Computed values

Q: What does r2SCAN+rVV10 give for BiSc$_3$O$_6$ in No. 13?
A: The formation energy is -3.19 eV per atom.

Task: estimate the r2SCAN+rVV10 result for SiP$_2$N$_4$S in No. 14.
Answer: density 2.87 g/cm³, energy above competing phases 42 meV/atom and cohesive energy 4.91 eV/atom

Q: What does PBEsol+DMFT at 600 K with a fixed double counting, paramagnetic give for Ni$_4$Pd in No. 166 (double counting: fixed, bands: pbesol, kelvin: 600)?
A: The paramagnet's gap by DMFT is 0.0 eV, the mass enhancement by DMFT is 2.16, the electronic heat capacity coefficient γ by DMFT, per formula unit is 102.4 mJ/(mol K²), the paramagnet's largest lasting local moment along one axis by DMFT is 0.39 μB and the largest instantaneous local moment along one axis by DMFT is 1.05 μB.

Task: estimate the r²SCAN result for GdIn$_2$O$_4$ in No. 157.
Answer: formation energy -2.37 eV per atom

Q: What does r2SCAN+rVV10 give for Ni$_3$Te$_5$ in No. 194?
A: The volume is 21.6 Å³ per atom.

Q: What does HSE06 give for V$_2$SiO$_6$ in No. 136?
A: The computed band gap is 2.62 eV.

Q: What does r2SCAN+rVV10 give for Ge$_3$Se$_4$ in No. 143?
A: The magnetic moment is 0.00 μB per atom.

As measured, Cu2Sb (γ, P4/nmm) has a formation enthalpy of -12.6 kJ/mol.
Q: What does r2SCAN+rVV10 give for Cu$_2$Sb (dicopper antimonide) in No. 225 (ISPIN = 1)?
A: The formation energy is 0.16 eV per atom.